crystal; space group; system; theory; QTAIM charge of the Er atom with the defect in the +1 charge state [e]
ZnInGaO4; R3m; Er on Zn's site; r2SCAN; 2.14